orthorhombic CsAc2F7 (space group #65) was studied in HISS+SOC, where its calculated direct gap E_g,dir equals 8.280 eV.